## ordinary Ge–Ge bond carrying an added F atom near the GeO₂/Ge(001) interface, with the GeO₂ nitrided, 1.1 Å into the Ge from interface 2
r2SCAN results
remark: one site in one model; shallow levels aren't counted; the passivant doesn't stay bonded at the defect
stable charge with the Fermi level at the VBM of Ge: 1 e
stable charge with the Fermi level at the CBM of Ge: -1 e